Calculations on a surface Co atom (bonded to H and 9 Co; level with the adsorbate-free surface's top heavy atom; one of 2 alike) beside the adsorbed product of the step NMe2* → MeN=CH2* + H* (earlier: NMe2 is adsorbed alone) on adsorbate-free Co (0001) facet (coverage 1.19 × 10¹⁴ cm⁻²) with r2SCAN ΔSCF on r2SCAN+rVV10 geometries (remark: its lab check passed, but had no case like this; its calibration, in a metal, may not carry over; the product may have lower forms; about the mean of a spin-split line) yield a BE(Co 2p3/2) relative to the Fermi edge with single-line experimental calibration of 778.40 eV.